Computed values

Task: estimate the r2SCAN result for chalcopyrite AgGaS2.
Answer: highest principal lattice thermal conductivity (LTC) at 300 K from an r2SCAN phonon BTE calculation 1.10 W/(m·K)

Q: What does HSE06 give for Na3HfNbSi3O12 [Cc]?
A: The computed E_g (direct) is 4.86 eV, the computed E_g (with SOC) is 4.81 eV, the mass per unit volume is 3.90 g cm⁻³ and the ΔE vs. competing phases is 26 meV/atom.